r²SCAN+rVV10 run on GeRuSe (110) surface (space group Pmn2₁, orthorhombic) finished: specific surface energy = 1.29 J/m²
DFT-HSE06 run on CH₂BN (space group Pmm2, orthorhombic) finished: theoretical band-gap energy = 5.95 eV
r²SCAN+DMFT at 600 K with a fixed double counting run on B₄DyMn (space group Pbam, orthorhombic), double counting: fixed, bands: r2scan, kelvin: 600 finished: sensitivity of the electrical resistivity to a factor-of-ten decrease in the assumed scattering rate = 47 %
DFT-r2SCAN run on Al₄Li₂Ni (space group Cmcm, orthorhombic) finished: K0 = 71 GPa
r²SCAN+D4 run on YBiAlTe3 (space group P-3m1) finished: theoretical smallest direct band-gap energy Eg,dir = 0.39 eV
DFT-HSE06 run on As₂CaO₆ (space group Pnma, orthorhombic) finished: theoretical smallest direct band-gap energy Eg,dir = 3.49 eV
r²SCAN+rVV10 run on ScInN2 (space group R-3m) finished: theoretical smallest direct band-gap energy Eg,dir = 3.07 eV
r²SCAN+U run on AlO₆SiTiTl (space group I4₁/a, tetragonal) finished: net spin moment = 0.00 μB per atom
DFT-r2SCAN run on KNbTe2 (space group P63/mmc) finished: r2SCAN electronic dielectric constant = 12.65
Slack's formula on r²SCAN's elastic constants run on chalcopyrite MgSiAs2 (space group I-42d) finished: lattice thermal conductivity at 300 K from the Slack model = 5.3 W/mK
DFT-r2SCAN run on KNa3Ba4Mg4Ga4Se16 (space group C2) finished: maximum longitudinal piezoelectric constant e33 = 0.49 C m⁻², maximum longitudinal piezoelectric voltage coefficient = 206.7 mV m/N, hydrostatic piezoelectric charge coefficient = 4.5 pC/N, highest piezoelectric coupling k² for thickness-longitudinal vibration = 4.8 %, largest squared coupling factor of the thickness-shear mode = 17.7 %, maximum e31,f = 1.11 C m⁻²
DFT-r2SCAN run on Cd₃Li (space group Pm3̄m, cubic) finished: K0 = 46 GPa
DFT-HSE06 run on AlLu₃O₆ (space group Ia3̄, cubic) finished: theoretical band-gap energy = 3.84 eV
r²SCAN+D4 run on HfTeTi (space group P4/nmm, tetragonal) (remark: the magnetic order is undecided) finished: maximum local magnetic moment = 0.34 μB, saturation magnetization = 0.00 T, abs(P(EF)) = 0.00 %, FM stabilisation energy against the most favourable competing order = -1.5 meV per magnetic atom
Boltzmann equation in r²SCAN run on AlAuO₂ (space group R3̄m, rhombohedral), temperature: 300 finished: average κL at 300 K (BTE, r2SCAN) = 38.76 W/mK, smallest principal value of the lattice thermal conductivity tensor at 300 K from the Boltzmann transport equation with r²SCAN = 35.51 W/mK, ratio of κL in the most conductive direction to that in the least conductive at 300 K (Boltzmann transport, r²SCAN) = 1.14, ⟨Γ/ω⟩ (phonon BTE, r2SCAN, 300 K) = 0.79 %, fraction of the phonon thermal conductivity carried by interband tunneling at 300 K (r2SCAN BTE) = 0.39 %
r²SCAN+rVV10 run on AsGa (space group Pnnm, orthorhombic) finished: theoretical band-gap energy = 1.01 eV [lab value: AsGa (F-43m): band gap 1.43 eV (bulk)]
AMSET without the carriers' screening of phonons (r²SCAN's bands fitted to HSE06's, with spin-orbit coupling) run on Bi6TeO12 (space group R-3), temperature: 900, bands: hse06, carriers: electrons, doping: 19 finished: electron mobility at 900 K (AMSET) = 1 cm2/V·s, second-best-axis μn at 900 K computed with AMSET = 1 cm2/V·s, polar optical phonon (POP) fraction of intrinsic electron scattering at 900 K = 94 %, polar optical phonon scattering rate of electrons in the pure crystal at 900 K = 808.9 per ps, electron mobility at n = 10¹⁹ cm⁻³ and 900 K (AMSET) = 1 cm2/V·s, AMSET n-type conductivity at 900 K for n = 10¹⁹ cm⁻³ = 2 S/cm
Boltzmann equation in r²SCAN+D4, with Mo's mass set to 183.8 run on MoO₂ (space group P6₃/mmc, hexagonal), temperature: 300, mass of: Mo, mass: 183.8 finished: r2SCAN Boltzmann-transport lattice thermal conductivity κ_lat at 300 K, averaged over x, y and z, with the mass of one element artificially changed = 118.09 W/mK, largest eigenvalue of κ_lat (r2SCAN, phonon BTE, T = 300 K, one element's mass altered) = 175.95 W/mK, lattice thermal conductivity along the least conductive direction at 300 K (BTE, r2SCAN, one element's atomic mass modified) = 2.37 W/mK, κ_lat anisotropy ratio (max/min) at 300 K from the r2SCAN phonon BTE with mass substitution on a single element = 74.29, κ_lat (avg., isotopically pure, 300 K, r2SCAN-BTE, mass of one element modified) = 161.56 W/mK, average phonon linewidth-to-frequency ratio at 300 K from the r2SCAN Boltzmann transport equation with the mass of one element modified = 0.29 %
an independent-particle absorption spectrum (r²SCAN, shifted to HSE06's gap) run on B₂₄Ge₇Sn (space group Cm, monoclinic), gap: HSE06, wavelength: 589, thickness: 500 finished: theoretical optical absorption edge minus bandgap = 0.78 eV, refractive index at a wavelength of 589 nm = 3.60, Δn at 589 nm = 0.599
DFT-r2SCAN run on AlAs₄GaGeHg (space group Pc, monoclinic) finished: shear modulus of elasticity = 38 GPa, Young's modulus (Y) = 97 GPa
DFT-PBEsol run on cubic Zr2C (space group Fd-3m) finished: line resistivity at 8 nm linewidth and 300 K (square cross-section) = 32.0 μΩ cm
DFT-HSE06 run on InKO₂ (space group R3̄m, rhombohedral) finished: theoretical smallest direct band-gap energy Eg,dir = 3.87 eV
DFT-r2SCAN run on H₄LiY (space group I4₁/a, tetragonal) finished: volume = 10.9 A^3/atom
DFT-HSE06 run on Mg2Pd3O8 (space group C2/m) finished: theoretical smallest direct band-gap energy Eg,dir = 2.87 eV